{"compound": "Ag₂Li₃", "space_group": "Cmcm", "method": "r2SCAN+rVV10", "Drude plasma frequency for E ∥ a [eV]": 5.57, "plasma frequency for light polarized along b [eV]": 5.70, "ω_p,c [eV]": 6.20, "maximum plasma frequency over all directions [eV]": 6.20}
{"compound": "Nb₂LiB₆", "space_group": "P6/mmm", "method": "r2SCAN+rVV10", "Drude plasma frequency for E ∥ a [eV]": 5.09, "plasma frequency for light polarized along b [eV]": 5.09, "ω_p,c [eV]": 3.98, "maximum plasma frequency over all directions [eV]": 5.09}
{"compound": "Ca₄S₃", "space_group": "I-43d", "method": "r2SCAN+rVV10", "Drude plasma frequency for E ∥ a [eV]": 1.58, "plasma frequency for light polarized along b [eV]": 1.58, "ω_p,c [eV]": 1.58, "maximum plasma frequency over all directions [eV]": 1.58}
{"compound": "Au₂Mg", "space_group": "Pnma", "method": "r2SCAN+rVV10", "Drude plasma frequency for E ∥ a [eV]": 6.82, "plasma frequency for light polarized along b [eV]": 7.30, "ω_p,c [eV]": 6.99, "maximum plasma frequency over all directions [eV]": 7.30}
{"compound": "Pb₂TlSe₃", "space_group": "P-3m1", "method": "r2SCAN+rVV10", "Drude plasma frequency for E ∥ a [eV]": 3.58, "plasma frequency for light polarized along b [eV]": 3.58, "ω_p,c [eV]": 3.70, "maximum plasma frequency over all directions [eV]": 3.70}
{"compound": "Bi₃Ba", "space_group": "Pm-3m", "method": "r2SCAN+rVV10", "Drude plasma frequency for E ∥ a [eV]": 6.28, "plasma frequency for light polarized along b [eV]": 6.28, "ω_p,c [eV]": 6.28, "maximum plasma frequency over all directions [eV]": 6.28}
{"compound": "Co₂SbTe₂", "space_group": "P6₃/mmc", "method": "r2SCAN+rVV10", "Drude plasma frequency for E ∥ a [eV]": 4.55, "plasma frequency for light polarized along b [eV]": 4.55, "ω_p,c [eV]": 2.35, "maximum plasma frequency over all directions [eV]": 4.55}
{"compound": "In₄Se", "space_group": "I4/m", "method": "r2SCAN+rVV10", "Drude plasma frequency for E ∥ a [eV]": 5.74, "plasma frequency for light polarized along b [eV]": 5.74, "ω_p,c [eV]": 7.04, "maximum plasma frequency over all directions [eV]": 7.04}
{"compound": "KRh2As2", "space_group": "I4/mmm", "method": "r2SCAN+rVV10", "Drude plasma frequency for E ∥ a [eV]": 4.08, "plasma frequency for light polarized along b [eV]": 4.08, "ω_p,c [eV]": 1.57, "maximum plasma frequency over all directions [eV]": 4.08}
{"compound": "MgTi2O4", "space_group": "Cmcm", "method": "r2SCAN+rVV10", "Drude plasma frequency for E ∥ a [eV]": 3.43, "plasma frequency for light polarized along b [eV]": 2.43, "ω_p,c [eV]": 1.01, "maximum plasma frequency over all directions [eV]": 3.43}
{"compound": "Pb2BiTe2Se2", "space_group": "C2/m", "method": "r2SCAN+rVV10", "Drude plasma frequency for E ∥ a [eV]": 2.18, "plasma frequency for light polarized along b [eV]": 2.68, "ω_p,c [eV]": 1.72, "maximum plasma frequency over all directions [eV]": 2.68}
{"compound": "Sn₂InS₄", "space_group": "Cmmm", "method": "r2SCAN+rVV10", "Drude plasma frequency for E ∥ a [eV]": 3.63, "plasma frequency for light polarized along b [eV]": 4.16, "ω_p,c [eV]": 3.74, "maximum plasma frequency over all directions [eV]": 4.16}